Calculated properties

At the r²SCAN level, an O atom (bonded to 1 In and 2 Ga; 2.90 Å from the defect) at an O vacancy with one H 2.5 Å away (charge +1; as H on metal; the missing O was bonded to 3 Ga; the metals nearest to the vacant site are Ga at 1.8 Å, Ga at 2.2 Å, Ga at 2.3 Å, Zn at 2.8 Å and Ga at 3.1 Å) in amorphous In-Ga-Zn oxide (In:Ga:Zn = 1:4:1) (remark: such values missed their lab check; a learned potential made the glass) shows a ¹⁷O NMR quadrupolar coupling parameter C_Q of -5.22 MHz and a quadrupolar asymmetry parameter ηQ of 0.82.

According to CCSD(T)//ωB97X-D3(BJ), gaseous Co(NMe2)2 (name: bis(dimethylamido)cobalt) (remark: not checked against measurements; spin-contaminated) has an adiabatic electron affinity EA_ad of 1.17 eV.

At the r2SCAN with a full core hole level, an O atom (neighbours Zn at 1.89 Å (which has 4 O), Zn at 1.92 Å (4 O), In at 2.03 Å (6 O)) in amorphous InGaZnO4 of low density (4.75 g/cm³) (defect-free, quenched sample 7, 1 eV broadening, energy scale calibrated to ZnO's measured peak) (remark: not checked against measurements; a learned potential made the glass) shows a maximum cross-section σ_max of the 1st of 2 O K-edge absorption peaks of 0.88 Mb and an O K-edge XAS intensity at the top of peak 2 of 2 (as a cross section) of 0.39 Mb.

According to ωB97M-V/C-PCM//B3LYP-D4, the Si-Si cleavage reaction between F⁻(aq) and the SiH2(SiH3)-SiH3 cluster model of silicon (2 additional explicit water molecules, 1 M etchant, associative mechanism) (remark: this method missed its lab check) has a ΔGRC relative to isolated reactants (T = 25 °C) of 30.9 kJ/mol, an activation free energy from the separated reactants to the first transition state (Si–F bond formation) at 25 °C of 45.9 kJ/mol, a ΔG for forming the first intermediate, an adduct, from the separate reactants at 25 °C of 36.4 kJ/mol, a Gibbs free energy change at 25 °C from the separated reactants to the second intermediate, with the bond broken and a new group bonded to the central atom of 68.2 kJ/mol, a Gibbs free energy of TS3 (Si–O bond formation with H transfer) relative to the separated reactants at 25 °C of 73.7 kJ/mol and a product-complex free energy at 25 °C, referenced to the free reactants of -41.7 kJ/mol.

According to B3LYP-D4/C-PCM, the first intermediate in the aqueous cleavage of the Si-Si bond of SiF3-SiH2CH3 (a cluster model of carbon-doped silicon) by OH⁻ (3 further explicit waters, etchant at 1 mol/L, associative path; at this point: adduct) has a Si–Si(leaving group) distance of 2.345 angstrom, a new Si–O bond length of 1.688 angstrom and an entering group–reaction centre–leaving group bond angle of 125 deg.

At the optB88-vdW on rev-vdW-DF2 geometries level, an ordered monolayer of the thiol C6H6S (R-SH → RS* + ½ H2, R = phenyl) on bare CoSi2(111), ending in a Si-Co-Si trilayer (remark: this kind of calculation missed its lab check) shows a surface density that minimises the energy per molecule, of the two values 3.28 and 4.1 of 3.28 molecules/nm².

According to r2SCAN+rVV10, single Sn atom on suspended single-layer 1H-MoTe2 with one V_Te in the top face (adsorption geometry, approach from the underside) has a Bader charge of Sn of 0.65 e, a Hirshfeld atomic spin moment, Sn of 0.02 μ_B, a total spin moment M_tot of 2 μ_B and a minimum Sn–Te distance of 2.87 angstrom.

According to harmonic transition-state theory on optB88-vdW//rev-vdW-DF2, the reaction SiClN(C(CH3)(NCH(CH3)2))(CH(CH3)2)* → SiN(C(CH3)(NCH(CH3)2))(CH(CH3)2)* + Cl* on Ni/Si-terminated NiSi(010) (axes b < a < c) (remark: the same calculation in rev-vdW-DF2 missed its lab check on barriers; the surface itself rearranges) has a log₁₀(k_−1/s⁻¹), reverse step, per site with θ = 1 for each reacting adsorbate, T = 300 °C of 4.1.

At the r2SCAN+rVV10 level, the reaction Si-O + CH3OH → Si-OCH3 + H-O of one molecule with one Si-O bond in HfSiO4 glass (one scissile bond (1.6 Å, chosen for a low TS), attacked Si center bound to 4 O, leaving-group O to 1 Si and 1 Hf at 151° to the scissile bond) (remark: a learned potential made the glass; other bonds change too) shows a change in zero-point energy on forming the prereaction complex from the gas-phase molecule and the empty glass of 0.10 eV.

At the PBEsol level, the band of the rock of CH3 bonded to Si (the 2nd highest in wavenumber of 3 such; one mode per cell) at the reacting site before the step O-H* + HfCl4 → O-HfCl3* + HCl on α-cristobalite SiO2(101) with 2.4 OSiMe3 and 2.4 OH per nm² (1.6 nm² cell) (remark: such values missed their lab check in r2SCAN+rVV10; one of several forms of this termination; less sure, as it couples to atoms that were held) shows a ν̃_harm of 713 cm-1.

According to LAK on r2SCAN geometries, an O atom (bonded to 1 Ga and 3 Zn; to 1 Ga and 2 Zn without the defect; 2.39 Å from the defect) at an O vacancy (charge +2; the missing O was bonded to 1 Ga and 3 Zn; nearest metals Ga at 1.8 Å, Zn at 2.2 Å, Zn at 2.3 Å, Zn at 2.3 Å and Zn at 3.1 Å) in amorphous gallium zinc oxide with an atomic Ga:Zn ratio of 1:2 (remark: such values missed their lab check; a learned potential made the glass) has a ¹⁷O NMR quadrupolar coupling parameter C_Q of 2.73 MHz.

At the r2SCAN+rVV10 level, ZrO2 in the polar orthorhombic Pca2_1 structure with N substituted on 1.56% and Cl on 1.56% of the anion sites (at zero stress, Zr32O62NCl supercell without domain walls, tensor axes: 1 long axis, 3 along P (P = 0 in fluorite)) shows a clamped-ion term e33^(0) of 0.64 C/m², a relaxed-ion minus clamped-ion piezoelectric constant e33 of -2.27 C/m² and an elastic stiffness coefficient C33, clamped-ion contribution of 415 GPa.

According to DD-r2SCAN, yttrium-site bismuth (Bi_Y) in cubic Y2O3 (at the Y site with 6 O neighbors (average distance 2.28 Å), spin moment 0 μB in the 0 charge state and 1 μB in the -1 charge state) (remark: one charge is never the lowest (negative U)) has a mass-weighted displacement ΔQ between charge states 0 and -1 of 4.95 amu^½ Å and a maximum atomic displacement between charge states 0 and -1 of 0.31 angstrom.

At the optB88-vdW//rev-vdW-DF2 level, the reaction Al(N(CH3)2)* + H* → Al* + HN(CH3)2* on Al-terminated D023-ZrAl3(110) (remark: the same calculation in rev-vdW-DF2 missed its lab check; the saddle is only one stage's, and another may be higher; DFT didn't follow the whole path) shows an activation barrier from reactants adsorbed at infinite separation of 1.71 eV.

According to DD-PBE0 on HSE06 geometries, lanthanum-site iron (Fe_La) in hexagonal La2O3 (charge 0, spin 5/2, about C3v symmetry, nucleus: O with 5 La at 2.41 to 2.82 Å, 3.53 Å from the atom with the most spin, mean of 3 alike) has an isotropic ¹⁷O HFCC of -0.06 MHz, a ¹⁷O dipolar hyperfine coupling T (A∥ = a_iso + 2T) of -0.28 MHz, an electric quadrupole interaction constant eQV_zz/h of O-17 of 1.40 MHz and an atomic spin population (Voronoi partitioning) of 0.002 electrons.

According to HSE06, silicon-site gold (Au_Si) in beta-SiC (3C polytype, charge -1, spin 1, about C3v symmetry, nucleus: C with 3 Si at 1.83 to 1.85 Å and 1 Au at 2.14 Å, 2.14 Å from the atom with the most spin, mean of 3 alike) (remark: the ground state is unsure) has a ¹³C Fermi contact term a of 19.0 MHz, an axial component b of the carbon-13 hyperfine tensor (A∥ = a + 2b) of 14.5 MHz, an atomic spin population (Voronoi partitioning) of 0.327 electrons, a net s-electron spin within the atom's projector augmented-wave sphere of 0.011 electrons and an integrated p spin density inside the atomic PAW sphere of 0.174 electrons.